First-principles data

DFT-PBE gives tetragonal SrAl2ZrO6 in P4/mmm, No. 123 a bulk modulus of 192 GPa.

DFT-PBE gives ZnTe in F-43m a bulk modulus of 43 GPa. In experiments on it, the bulk modulus is 51 GPa (cubic ZnS type, mean cation polyhedral modulus, equals crystal's by symmetry).

DFT-PBE gives face-centered cubic Co a bulk modulus of 215 GPa. When it is measured, the bulk modulus is 187 GPa (fcc).

CHGNet 0.3.0 (machine-learned potential) predicts that WSiO4 in P-421m has a bulk modulus of 224 GPa.

DFT-PBE gives rock-salt LaAs a bulk modulus of 66 GPa. When it is measured, the bulk modulus is 92 GPa.

DFT-r2SCAN gives MgTi2O4 in Fd-3m (remark: doubtful) a bulk modulus of 179 GPa.

GFN1-xTB (tight binding) gives TiSi5N8 in I-4 a bulk modulus of 200 GPa.

DFT-PBEsol gives trigonal CdHgZn2Se4 in P3m1, No. 156 a bulk modulus of 56 GPa.

PBE+D3(BJ) predicts that hexagonal WMoS2Te2 in P-6m2, No. 187 has a bulk modulus of 58 GPa.

DFT-PBE gives hexagonal HfVN2 in P-6m2, No. 187 a bulk modulus of 270 GPa.

rigid-ion Morse (force field) predicts that rhombohedral MgZn5O6 in R3, No. 146 has a bulk modulus of 145 GPa.

DFT-PBE gives cubic Ag in Fm-3m, No. 225 a bulk modulus of 102 GPa. When it is measured, the bulk modulus is 104 GPa (300 K).

DFT-PBE predicts that tetragonal Ge3Sn in P-4m2, No. 115 has a bulk modulus of 52 GPa.

PET-OMat-S (machine-learned potential) gives monoclinic AgCoPdSn in Pm, No. 6 a bulk modulus of 106 GPa.

PBE+SOC gives cubic CsF in F-43m, No. 216 a bulk modulus of 21 GPa. Experimentally, CsF (NaCl structure, Fm-3m) has a bulk modulus of 23.5 GPa (298 K, adiabatic).

SevenNet-l3i5 (machine-learned potential) gives monoclinic HfZr2TiN4 in Cm, No. 8 a bulk modulus of 257 GPa.

DFT-PBEsol gives rhombohedral HfGe4SiN8 in R3m, No. 160 a bulk modulus of 234 GPa.

PET-MAD-S 1.6 (machine-learned potential) gives Na2TiMoO6 in P4/mmm a bulk modulus of 175 GPa.

PET-OMAD-S (machine-learned potential) gives rhombohedral Sc3Al2GaN6 in R3, No. 146 a bulk modulus of 159 GPa.

PET-MAD-S 1.6+D3(BJ) (machine-learned potential) gives CdZnAsI in P3m1 a bulk modulus of 34 GPa.

MACE-MPA-0 (machine-learned potential) predicts that monoclinic Mg2SnSiN4 in Pc, No. 7 has a bulk modulus of 139 GPa.

PET-OMat-S (machine-learned potential) predicts that RuCu3 in Pmmm has a bulk modulus of 166 GPa.

MACE-MPA-0 (machine-learned potential) predicts that rhombohedral Hf2Zr2N3 in R3m, No. 160 has a bulk modulus of 215 GPa.

SevenNet-l3i5 (machine-learned potential) gives Cu2AlGaO4 in P-31m a bulk modulus of 158 GPa.